{"compound": "Rh2ZnGe", "space_group": "P4/mmm", "method": "MS-PBEl", "energy of formation [eV/atom]": -0.52}
{"compound": "Na2Ni3Se4", "space_group": "Fmmm", "method": "r2SCAN+rVV10", "energy of formation [eV/atom]": -0.60}
{"compound": "SbScSe", "space_group": "P4/nmm", "method": "N12", "density of states within about 0.4 eV of the Fermi level [states/eV per atom]": 0.422}
{"compound": "Mg2AsPS6", "space_group": "R3", "method": "rVV10", "density [g/cm³]": 2.666, "mean distance to the nearest neighbour [Å]": 2.229, "lattice constant a [Å]": 6.194, "lattice constant c [Å]": 19.51, "mean distance from the Mg site to its 6 nearest neighbours [Å]": 2.652}
{"compound": "KMg4Sb3", "space_group": "R-3m", "method": "PBEsol", "remark": "without LO-TO splitting", "top optical phonon [cm-1]": 303}
{"compound": "AgBiMg", "space_group": "C2/m", "method": "PBEsol", "bulk modulus [GPa]": 49}
{"compound": "Ni2SnSb", "space_group": "R-3m", "method": "PBEsol", "density of states within about 0.2 eV of the Fermi level [states/eV per atom]": 0.632, "mean Fermi velocity [10⁵ m/s]": 7.274}
{"compound": "LiAg3I4", "space_group": "I-42m", "method": "LDA", "remark": "doubtful: it includes the strain energy of another functional's geometry", "energy of formation [eV/atom]": -0.65}
{"compound": "LiO3Ta", "space_group": "Cmmm", "method": "r²SCAN", "energy of formation [eV/atom]": -2.74, "experiment": "LiO3Ta (hexagonal, R3c): formation enthalpy = -1419.2 kJ/mol (298 K)"}
{"compound": "CdMg5O8Zn2", "space_group": "P4/mmm", "system": "at 2.5 GPa", "method": "HSE06", "calculated band gap [eV]": 2.51}
{"compound": "AgSbS", "space_group": "C2/m", "method": "HSE06", "energy of formation [eV/atom]": -0.05}
{"compound": "Cd3HgSb4As2P2", "space_group": "Cm", "method": "HSE06", "calculated band gap [eV]": 0.00}
{"compound": "MgYAlSi2", "space_group": "P3m1", "method": "HSE03", "remark": "without LO-TO splitting", "top optical phonon [cm-1]": 368}
{"compound": "CuPt", "space_group": "P4/nmm", "method": "PBEsol", "lowest optical phonon at the zone centre (negative if imaginary) [cm⁻¹]": 92.25}
{"compound": "InMn2Rh", "space_group": "F-43m", "system": "on the lattice of Mn2CoIn", "method": "r²SCAN", "net moment [μB/atom]": 2.01}
{"compound": "MgCdB4C4", "space_group": "P2/m", "method": "WC", "remark": "doubtful: it includes the strain energy of another functional's geometry", "energy of mixing from MgB2C2 and CdB2C2 in the Pnnm structure [meV/atom]": -18.01}